First-principles data

B2GP-PLYP-D3(BJ)//ωB97X-D3(BJ) run on gaseous CH2CN, name: cyanomethyl radical (remark: not checked against measurements) finished: IP_vert = 10.19 eV, vertical electron affinity EA_v = 1.48 eV, vertical detachment energy of the anion = 1.61 eV
CCSD(T)//ωB97X-D3(BJ) run on gaseous SiMe(OMe), name: methoxo(methyl)silicon (remark: not checked against measurements) finished: IP_vert = 8.44 eV, first adiabatic ionization energy = 7.99 eV
B2GP-PLYP-D3(BJ)//ωB97X-D3(BJ) run on gaseous TaCl5(py), name: pentachloro(pyridine)tantalum (remark: not checked against measurements) finished: IP_vert = 10.46 eV, first adiabatic ionization energy = 9.42 eV, vertical electron affinity EA_v = 1.79 eV, adiabatic electron affinity EA_ad = 2.08 eV, vertical detachment energy of the anion = 2.30 eV
r²SCAN-D4//ωB97X-D3(BJ) run on gaseous GeCl3(OH), name: trichloro(hydroxy)germane (remark: not checked against measurements) finished: IP_vert = 11.13 eV, first adiabatic ionization energy = 10.95 eV, vertical electron affinity EA_v = 0.35 eV, adiabatic electron affinity EA_ad = 1.82 eV, vertical detachment energy of the anion = 3.47 eV
PBE0-D3(BJ)//ωB97X-D3(BJ) run on gaseous Ru(OAc), name: (acetato)ruthenium (remark: not checked against measurements) finished: IP_vert = 7.81 eV, first adiabatic ionization energy = 7.33 eV, adiabatic electron affinity EA_ad = 0.98 eV
CCSD(T)//ωB97X-D3(BJ) run on gaseous BMe(OMe)2, name: dimethoxy(methyl)borane (remark: not checked against measurements) finished: IP_vert = 10.68 eV, first adiabatic ionization energy = 10.12 eV
r²SCAN-D4//ωB97X-D3(BJ) run on gaseous SnCl(OMe), name: chloro(methoxo)tin (remark: not checked against measurements) finished: IP_vert = 9.65 eV, first adiabatic ionization energy = 9.18 eV, vertical electron affinity EA_v = 0.86 eV, adiabatic electron affinity EA_ad = 1.15 eV, vertical detachment energy of the anion = 1.43 eV
PBE0-D3(BJ)//ωB97X-D3(BJ) run on gaseous MoCl2(NH2), name: amidodichloromolybdenum (remark: not checked against measurements) finished: IP_vert = 8.58 eV, first adiabatic ionization energy = 8.25 eV, vertical electron affinity EA_v = 0.87 eV, adiabatic electron affinity EA_ad = 1.45 eV, vertical detachment energy of the anion = 2.65 eV
PBE0-D3(BJ)//ωB97X-D3(BJ) run on gaseous AlHI2, name: hydridodiiodoaluminium finished: IP_vert = 9.42 eV, first adiabatic ionization energy = 9.23 eV
CCSD(T)//ωB97X-D3(BJ) run on gaseous SiH2I, name: iodosilyl radical (remark: not checked against measurements) finished: IP_vert = 8.34 eV, vertical electron affinity EA_v = 1.41 eV, adiabatic electron affinity EA_ad = 2.18 eV, vertical detachment energy of the anion = 2.74 eV
PBE0-D3(BJ)//ωB97X-D3(BJ) run on gaseous MoF5Cl, name: chloropentafluoromolybdenum (remark: not checked against measurements) finished: IP_vert = 12.77 eV, first adiabatic ionization energy = 11.50 eV, vertical electron affinity EA_v = 3.85 eV, adiabatic electron affinity EA_ad = 4.26 eV, vertical detachment energy of the anion = 4.61 eV
PBE0-D3(BJ)//ωB97X-D3(BJ) run on gaseous ZnEt(iBu), name: ethyl(isobutyl)zinc finished: IP_vert = 8.30 eV
PBE0-D3(BJ)//ωB97X-D3(BJ) run on gaseous SnH2(NH2), name: amidodihydridotin (remark: not checked against measurements) finished: IP_vert = 7.76 eV, first adiabatic ionization energy = 6.95 eV, vertical electron affinity EA_v = 1.01 eV, adiabatic electron affinity EA_ad = 1.69 eV, vertical detachment energy of the anion = 2.33 eV
PBE0-D3(BJ)//ωB97X-D3(BJ) run on gaseous SiCl3(NiPr2), name: trichloro(diisopropylamino)silane (remark: not checked against measurements) finished: IP_vert = 8.50 eV, first adiabatic ionization energy = 8.05 eV, adiabatic electron affinity EA_ad = 0.23 eV, vertical detachment energy of the anion = 2.36 eV
B2GP-PLYP-D3(BJ)//ωB97X-D3(BJ) run on gaseous SnH(NMe2)2, name: bis(dimethylamido)hydridotin (remark: not checked against measurements) finished: IP_vert = 6.98 eV, first adiabatic ionization energy = 6.24 eV, vertical electron affinity EA_v = 1.28 eV, adiabatic electron affinity EA_ad = 2.00 eV, vertical detachment energy of the anion = 2.40 eV
ωB97M-V//ωB97X-D3(BJ) run on gaseous ZnH2, name: zinc dihydride (remark: not checked against measurements) finished: IP_vert = 10.88 eV, first adiabatic ionization energy = 10.63 eV
ωB97M-V//ωB97X-D3(BJ) run on gaseous SnMe(SiH3), name: methyl(silyl)tin (remark: not checked against measurements) finished: IP_vert = 7.98 eV, IE_ad (rearranged cation structure) = 7.03 eV, vertical electron affinity EA_v = 1.22 eV, adiabatic electron affinity EA_ad = 1.35 eV, vertical detachment energy of the anion = 1.41 eV
ωB97M-V//ωB97X-D3(BJ) run on gaseous WH2F2, name: difluorodihydridotungsten (remark: not checked against measurements; a ground state's spin is unsure) finished: IP_vert = 8.85 eV, first adiabatic ionization energy = 8.32 eV, vertical electron affinity EA_v = 0.75 eV, adiabatic electron affinity EA_ad = 0.92 eV, vertical detachment energy of the anion = 1.95 eV
PBE0-D3(BJ)//ωB97X-D3(BJ) run on gaseous HCO, name: formyl radical (remark: not checked against measurements) finished: IP_vert = 9.68 eV, adiabatic electron affinity EA_ad = 0.22 eV, vertical detachment energy of the anion = 0.54 eV
r²SCAN-D4//ωB97X-D3(BJ) run on gaseous Ge(NMe2), name: (dimethylamido)germanium (remark: not checked against measurements) finished: IP_vert = 6.62 eV, first adiabatic ionization energy = 6.57 eV, vertical electron affinity EA_v = 0.24 eV
CCSD(T)//ωB97X-D3(BJ) run on gaseous AsCl, name: arsenic monochloride (remark: not checked against measurements) finished: IP_vert = 9.04 eV, first adiabatic ionization energy = 8.95 eV, vertical electron affinity EA_v = 1.14 eV, adiabatic electron affinity EA_ad = 1.29 eV, vertical detachment energy of the anion = 1.38 eV
CCSD(T)//ωB97X-D3(BJ) run on gaseous (SiH3)2O, name: disiloxane (remark: not checked against measurements) finished: IP_vert = 11.40 eV, first adiabatic ionization energy = 10.82 eV
B2GP-PLYP-D3(BJ)//ωB97X-D3(BJ) run on gaseous AsH(OH), name: hydrido(hydroxo)arsenic (remark: not checked against measurements) finished: IP_vert = 8.35 eV, first adiabatic ionization energy = 8.27 eV, vertical electron affinity EA_v = 0.55 eV, adiabatic electron affinity EA_ad = 0.87 eV, vertical detachment energy of the anion = 1.08 eV
ωB97M-V//ωB97X-D3(BJ) run on gaseous SiF2BrI, name: bromodifluoroiodosilane finished: IP_vert = 10.37 eV, first adiabatic ionization energy = 10.13 eV
PBE0-D3(BJ)//ωB97X-D3(BJ) run on gaseous borazine finished: IP_vert = 10.15 eV, first adiabatic ionization energy = 9.83 eV
ωB97M-V//ωB97X-D3(BJ) run on gaseous MoO2ClBr, name: bromochlorodioxomolybdenum (remark: not checked against measurements) finished: IP_vert = 11.45 eV, first adiabatic ionization energy = 11.12 eV, vertical electron affinity EA_v = 2.20 eV, adiabatic electron affinity EA_ad = 2.84 eV
CCSD(T)//ωB97X-D3(BJ) run on gaseous ZrMe(OMe), name: methoxo(methyl)zirconium (remark: not checked against measurements; a ground state's spin is unsure) finished: IP_vert = 6.20 eV, first adiabatic ionization energy = 5.84 eV, vertical electron affinity EA_v = 0.72 eV, adiabatic electron affinity EA_ad = 0.82 eV
ωB97M-V//ωB97X-D3(BJ) run on gaseous TeOCl2, name: dichlorooxotellurium (remark: not checked against measurements) finished: IP_vert = 10.58 eV, first adiabatic ionization energy = 10.20 eV, vertical electron affinity EA_v = 0.98 eV, vertical detachment energy of the anion = 4.25 eV
B2GP-PLYP-D3(BJ)//ωB97X-D3(BJ) run on gaseous GeH2Me, name: dihydrido(methyl)germanium (remark: not checked against measurements) finished: IP_vert = 8.11 eV, first adiabatic ionization energy = 7.24 eV, vertical electron affinity EA_v = 0.68 eV, adiabatic electron affinity EA_ad = 1.32 eV, vertical detachment energy of the anion = 1.86 eV
PBE0-D3(BJ)//ωB97X-D3(BJ) run on gaseous SnH2I, name: dihydridoiodotin (remark: not checked against measurements) finished: IP_vert = 8.26 eV, first adiabatic ionization energy = 7.56 eV, adiabatic electron affinity EA_ad = 2.61 eV
ωB97M-V//ωB97X-D3(BJ) run on gaseous AlMe(OiPr), name: isopropoxo(methyl)aluminium (remark: not checked against measurements) finished: IP_vert = 7.09 eV, first adiabatic ionization energy = 6.13 eV, vertical electron affinity EA_v = 0.86 eV, adiabatic electron affinity EA_ad = 1.20 eV, vertical detachment energy of the anion = 1.44 eV
B2GP-PLYP-D3(BJ)//ωB97X-D3(BJ) run on gaseous RhH(PF3), name: hydrido(trifluorophosphine)rhodium (remark: not checked against measurements) finished: IP_vert = 8.43 eV, first adiabatic ionization energy = 8.13 eV, vertical electron affinity EA_v = 0.65 eV, adiabatic electron affinity EA_ad = 1.50 eV, vertical detachment energy of the anion = 2.92 eV